| crystal | space group | case | theory | remark | result |
|---|---|---|---|---|---|
| MnVP2 | Pmn21 | (010) surface, 10.6 Å film | GGA-PBEsol | doubtful | γ_surf 2.71 J m⁻² |
| cesium magnesium chloride | - | (11-20)-oriented slab, around 7 Å in thickness, indices relative to the ordered structure's axes, outermost Cl exchanged for H | GGA-PBE | - | calculated band gap Eg 4.17 eV |